r2SCAN on HSE06 geometries gives an As-on-Al substitution (As(Al)) in AlN (aluminium nitride) (charge +1, spin 1/2, about Cs symmetry, nucleus: Al with 4 N at 1.88 to 1.90 Å, 8.01 Å from the atom with the most spin, mean of 2 alike) (remark: this charge is never the stable one) a ²⁷Al quadrupolar coupling constant of 1.73 MHz and a spin-up minus spin-down electron count in the atom's Voronoi cell of 0.002 electrons.